Simulation summary

According to r2SCAN+rVV10, a surface O atom (bonded to 2 Mg, and to Ti of the adsorbate; 0.7 Å above the adsorbate-free surface's top heavy atom) beside the adsorbed product of the step TiCl4 → TiCl3* + Cl* on bare (100) face of MgO (adsorbed at a surface density of 0.71 × 10¹⁴ per cm²) (remark: the product may have lower forms) has a shortest O-Mg bond distance of 2.05 Å, a largest bond length d(O–Mg) of 2.09 Å and an oxygen–titanium bond distance to the adsorbate of 1.89 Å.